DFT results

When thorium ditelluride (space group Immm, orthorhombic) (no spin) is calculated with r2SCAN+rVV10, the formation energy is -1.4 eV/atom. We ran VASP (PBEsol with hybrid band edges) on CuBr with 30% CuI, doped with 10^17.5 cm⁻³ Li, grown at 250 °C with anion share 1 and found that its log10 p (cm^-3) is 17.68, its acceptor level above the valence band maximum is 0.212 eV, its log10 of the compensating charge density in cm⁻³ is 18.37 and its chemical-potential supersaturation is -0.445 eV. We ran DFT-PBE on the Si–Si(O) dimer bearing H₂N– (left) and –OH (right) groups and subjected to +2% strain and found that its E_strain + E_steric is 0.67 eV per dimer and its ionization potential is 4.31 eV. We ran DFT-r2SCAN on trisodium phosphate (space group R3c, rhombohedral) and found that its formation energy is -2.3 eV/atom. As measured, Na3PO4 (P-421c) has a formation enthalpy of -460 kcal/mol (298 K). When TlPd₂S₃ (space group P3̄m1, trigonal) is calculated with r2SCAN+rVV10, the formation energy is -0.4 eV/atom. We ran DFT-r2SCAN on EuCuGa₃ (space group I4mm, tetragonal) and found that its ρ_calc is 7.53 g cm⁻³, its energy above the convex hull of competing phases is -22 meV per atom, its cohesive energy E_c is 3.41 eV/atom and its density of states at the Fermi level is 0.52 per eV per atom. We ran DFT-r2SCAN on Th₃Cu₄Ge₄ (space group Immm, orthorhombic) and found that its formation energy is -0.6 eV/atom. When the Ca/2-layer ZnSe/GaP(110) stack is calculated with our DFT code (PBE), the n-type Schottky barrier height is 1.66 eV, the common logarithm of the midgap density of states (DOS) is 13.05 per eV and cm² and the work of separation W_sep is 0.702 J m-2. When a neutral Se vacancy in β-gallium selenide (Se-rich) is calculated with r2SCAN+rVV10, the formation energy is 3.2 eV. When the (01-15) surface of AuGaO2 (space group R-3m) is calculated with r2SCAN+rVV10, the surface energy γ is 1.4 J m-2. When TaAsSeS (space group R3̄m, rhombohedral) is calculated with DFT-r2SCAN, the ρ_calc is 6.50 g cm⁻³, the cohesive energy E_c is 4.87 eV/atom and the density of states at the Fermi level is 0.398 per eV per atom. We ran r2SCAN+rVV10 on Y₂MgTe₄ (space group R3̄m, rhombohedral) and found that its ρ_calc is 5.27 g cm⁻³, its energy above the convex hull of competing phases is 72 meV per atom and its cohesive energy E_c is 4.36 eV/atom. We ran DFT-r2SCAN on Li₄NCl (space group R3̄m, rhombohedral) and found that its ρ_calc is 1.71 g cm⁻³, its energy above the convex hull of competing phases is -7 meV per atom and its cohesive energy E_c is 3.07 eV/atom. When the (100) facet of cubic scandium fluoride is calculated with DFT-r2SCAN, the surface energy γ is 0.7 J m-2. We ran DFT-r2SCAN on the (331) surface of Ir2BeAl (space group Fm-3m) and found that its surface energy γ is 2.9 J m-2. We ran DFT-HSE06 on ScInSeBr2 (space group Pnma) and found that its theoretical band gap is 2.1 eV. When Cu3Zn2S4 (space group Pm) is calculated with DFT-r2SCAN, the formation energy is -0.6 eV/atom. When NbRuAs (space group F-43m) is calculated with DFT-r2SCAN, the cell volume per atom is 17 Å³/atom. When Ce:{Ca₆Tb₆}[Al₄Hf₄](Al₁₀Si₂)O₄₈ is calculated with VASP (LDA), the emission photon energy is 2.647 eV and the vibrational linewidth at room temperature is 218 meV. We ran DFT-r2SCAN on the (101̄1) facet of Ba₂Rh₃Pt (space group R3̄m, rhombohedral) (another cut) and found that its surface energy γ is 0.9 J m-2. When Si: silicon with 3 Cu added and 1 Si removed, in charge state +1, structure a61171 is calculated with our DFT code (PBEsol), the ΔE vs. initial structure is -1.05 eV. When barium zinc fluoride (space group Cmc2₁, orthorhombic) is calculated with DFT-r2SCAN, the theoretical minimum direct band gap is 5.44 eV. We ran DFT-PBE on LaInS₂ (space group R3̄m, rhombohedral) and found that its theoretical minimum direct band gap is 2.14 eV. We ran DFT-r2SCAN on AgSb₃P₁₂ (space group Pnma, orthorhombic) and found that its formation energy is 0.0 eV/atom. We ran VASP (PBEsol with hybrid band edges) on a crystal of GaSb grown at anion share 0.79 and a temperature of 700 °C, with magnesium doping of 10^20.7 per cm³ and found that its log10 p (cm^-3) is 19.95, its acceptor level above the valence band maximum is 0.0102 eV and its log₁₀ solid solubility (cm⁻³) is 19.50. When Na2HfBr6 (space group R-3) is calculated with DD-RSH-CAM with spin-orbit coupling, the theoretical smallest vertical gap relative to the band gap E_g, both from DD-RSH-CAM is 0.08 eV. When UFe2GeSi (space group I4mm) is calculated with DFT-r2SCAN, the cell volume per atom is 16 Å³/atom. We ran r2SCAN+rVV10 on the (201̄) facet of Ce(NH₂)N (space group P2₁, monoclinic) and found that its ionisation energy is 4.7 eV. When SrRuP (space group P4/nmm, tetragonal) is calculated with r2SCAN+rVV10, the cell volume per atom is 24 Å³/atom. When Al₃BC₃ (space group P6₃/mmc, hexagonal) (gap: HSE06, wavelength: 589, thickness: 500) is calculated with r2SCAN with independent particles and HSE06's gap, the polarization anisotropy of the absorption onset is 0.44 eV, the absorption coefficient at 589 nm is 0.00 per μm, the maximum theoretical power conversion efficiency (PCE) of a solar absorber layer 500 nm thick is 0.5 %, the ion-clamped dielectric constant within the independent-particle approximation (IPA) is 5.91 and the Abbe number V_d is 19.5. We ran DFT-r2SCAN on the (001) facet of La₂ON (space group I4₁/amd, tetragonal) and found that its surface energy γ is 0.9 J m-2. We ran DFT-r2SCAN on B4 zinc oxide and found that its donor level depth E_C − E_D (hydrogenic model) is 35.69 meV, its a_B* of a hydrogen-like donor is 21.8 angstrom and its ε_static (point-charge screening) is 9.2.